DFT results

- In4SiGeS10 (P1): r2SCAN ΔEf -0.59 eV/atom
- LaY5Sb6 (C2/m): PET-OMAD-S (machine-learned potential) ΔEf -1.18 eV/atom